| Crystal | Space group | Case | Functional | Remark | γ_surf [J m-2] |
|---|---|---|---|---|---|
| CuZn2GaTe4 | Pmn21 | (110) surface | r2SCAN | - | 0.26 |
| BaBiSbO6 | P312 | (10-12) surface | r2SCAN | - | 0.81 |
| BaCeO3 | Imma, #74 | (001) slab | r2SCAN | - | 0.92 |
| SrIr2O6 | P-31m, #162 | (0001) slab | r2SCAN | may be polar | 1.08 |
| hexagonal Co2Ge | P63/mmc | (0001) surface | r2SCAN | - | 1.15 |
| Ca3PbO | P6_3/mmc, #194 | (30-31) slab | r2SCAN | perhaps lowered by a distortion | 0.92 |
| (NH4)3RbSn4Cl8F4 | P1, #1 | (110) slab | r2SCAN | - | 0.12 |
| Ti13Rh4Pt15N6 | Pm-3m, #221 | (111) slab | PBEsol | - | 2.27 |
| La3Mg4Cd4Hf2Ta3O24 | P1, #1 | (010) slab | r2SCAN | may be polar | 1.33 |
| LiMgZnGaTe4 | I-4 | (103) surface | r2SCAN+rVV10 | - | 0.50 |
| ScVRu2 | Fm-3m, #225 | (331) slab | r2SCAN | - | 2.58 |
| SrHf2ZrN4 | P2/m, #10 | (111) slab | r2SCAN | - | 1.07 |
| B7C4N7 | Cc | (110) surface | r2SCAN | - | 1.14 |
| LiMoO2 | P-1 | (20-1) surface | r2SCAN | - | 1.65 |
| BiPt2P7F24 | R3m, #160 | (0001) slab | r2SCAN+rVV10 | - | 0.16 |
| BaAuAs | P6_3/mmc, #194 | (10-12) slab | r2SCAN | - | 0.60 |